Crystal; System; Method; Remark; Result
dmbd adsorbed on Ru(0001); dmbd: 2,3-dimethylbutadiene; rev-vdW-DF2; -; "change in zero-point vibrational energy (ZPVE) upon adsorption -0.1 eV; adsorbate net charge from Bader charge analysis -0.52 e; work function change upon adsorption at one adsorbate per 1.02 nm² -1.02 eV; highest adsorbate normal-mode frequency (harmonic approximation) 3008 cm-1"
low-density a-InGaZnO4 (ρ = 5.24 g/cm³); "H atom (neighbours Zn at 1.65 Å (which has 3 O), In at 1.83 Å (4 O); nearest O at 2.75 and 2.96 Å) at an O vacancy holding one H (charge +1; as H on metal; the missing O was bonded to 2 In and 2 Zn; nearest metals Zn at 1.7 Å, In at 2.3 Å, Zn at 2.4 Å, In at 2.8 Å and Zn at 4.3 Å)"; DFT-r2SCAN; "such values missed their lab check, which had only other elements; a learned potential made the glass; includes a lasting rearrangement of the glass"; "²H quadrupole coupling C_Q (eQV_zz/h) 0.073 MHz; EFG asymmetry parameter η 0.26"